Calculated properties

monoclinic In2Ge2O7, -2.4% [001] uniaxial strain | HSEsol | calculated minimum vertical band gap 3.719 eV; vs measured: unstrained In2Ge2O7 (C2/m): band gap = 4.43 eV